Formula & Space group & System & Theory & Remark & Seebeck coefficient S at T = 900 K and doping concentration 1e+18 cm⁻³ [μV/K] & Seebeck coefficient S at T = 900 K and doping concentration 1e+19 cm⁻³ [μV/K] & Seebeck coefficient S at T = 900 K and doping concentration 1e+20 cm⁻³ [μV/K] & Seebeck coefficient S at T = 900 K and doping concentration 1e+21 cm⁻³ [μV/K] \\
\hline
Ba2Mg2P3 & C2/m & electrons in the conduction band & r²SCAN+SOC & The undoped crystal's own electrons and holes change the coefficient by 10 μV/K or more up to 10¹⁸ per cm³ at 600 K and up to 10¹⁹ at 900 K, and the second set's often at heavier doping and lower temperature too. Those values hang on the gap, and on giving electrons and holes the same relaxation time. r2SCAN usually makes a gap too narrow. HSE06 gives these bands a gap of 0.94 eV & -169 & -335 & -237 & -68 \\